Simulation summary

tetragonal BaMoO₄, uniaxial strain ε = +0.8% along [100] by DFT-PBEsol => energy difference ΔE with respect to the unstrained lattice 0.165 meV/atom, longitudinal stress in uniaxial tension (+) or compression (−) 0.408 GPa
Cu2SnTe3 in Imm2, -1.6% biaxial strain in the (001) plane by DFT-PBEsol => calculated VBM–CBM gap 0.00 eV
CaZrO₃ in R3c, #161 by PET-OMAD-S (machine-learned potential) => B0 146 GPa [experiment: CaZrO3 (Pnma): bulk modulus = 154 GPa]
Sc₂S in P6₃mc, #186 by SevenNet-l3i5 (machine-learned potential) => formation energy -1.20 eV atom⁻¹
RhNiSb in P4/nmm, #129 by HSEsol => calculated VBM–CBM gap 0.00 eV
HgZn₂Se₃ in Cc, #9 by DFT (r2SCAN) => hole effective mass (harmonic mean over directions) 0.202 m₀
Ac₂NOCl in I4̄m2, #119 by DFT-PBEsol (remark: doubtful) => orientationally averaged electronic relative permittivity εr,∞ 5.307, zero-frequency electronic refractive index (directional average) 2.304
MgBi₂O₆ in P3̄1m, #162 by r2SCAN+D3(BJ)-ATM => formation energy -1.32 eV atom⁻¹
AgAlSnS₄ in I4̄, #82 by DFT (r2SCAN) => average volume per atom 24.2 Å3/atom
Y2Al in I4/mcm by r2SCAN+rVV10+SOC => average volume per atom 28.0 Å3/atom
K3CrMo2O6 in C2/m by OFR2 (remark: not the ground state) => density of states N(E) averaged over approximately EF ± 0.4 eV 0.187 states/eV per atom, spin polarization P close to the Fermi level -3.74 %, largest local spin magnetic moment μ_spin 2.673 μ_B
Ti2SiN in R3m by DFT (r2SCAN) => formation energy -1.29 eV atom⁻¹